Computed values

Within r2SCAN meta-GGA, MgPd6Pt2 in P42/mnm is found to have a formation energy of -0.3 eV/atom.

LaNi5Ga2 in Immm was studied in r2SCAN meta-GGA, where its unscreened plasma energy of free electrons equals 3.86 eV, its least unscreened plasma energy over polarisations equals 3.11 eV, its lowest plasmon equals 14.22 eV, its plasmonic quality −ε1/ε2 at 633 nm equals 0.47, its sunlight absorbed by an opaque piece equals 37 % and its daylight through a 10 nm film equals 25 %.